Compound, Symmetry, Case, Functional, Remark, Theoretical E_gap [eV], observed
Ba2OsBiO6, R-3, at 6 GPa, r2SCAN+rVV10, not the ground state, 0.99, -
La6Sb3Se2S, C2/m, "+3% uniaxial strain along [010], other dimensions held", HSE06, -, 0.00, -
CuAgHgGeS4, I-4, -, r2SCAN, -, 0.28, -
chalcopyrite copper aluminum disulfide, -, at 8 GPa, GLLB-SC, -, 3.62, "CuAlS2 (chalcopyrite, I-42d) at ambient pressure: band gap = 3.5 eV (direct)"